Computed values

crystal	symmetry	case	functional	remark	result
monoclinic zirconium(IV) oxide	P21/c	arsenic replacing oxygen (AsO), charge +2, spin 1/2, on the O site with 3 Zr at a mean 2.09 Å, about C1 symmetry, nucleus: O with 4 Zr at 2.14 to 2.31 Å, 2.81 Å from the atom with the most spin	r²SCAN on HSE06 geometries	this charge is never the stable one	¹⁷O nuclear quadrupole coupling e²Qq/h 0.63 MHz; net spin within the atom's Voronoi cell 0.046 electrons
quartz (silicon(IV) oxide)	P3221	gold replacing silicon (AuSi), charge -2, spin 1/2, about C1 symmetry, nucleus: O with 1 Si at 1.56 Å and 1 Au at 2.22 Å, 2.22 Å from the atom with the most spin	HSE	the sign means little, as η is near 1	¹⁷O nuclear quadrupole coupling e²Qq/h -4.05 MHz; electric field gradient asymmetry parameter 0.92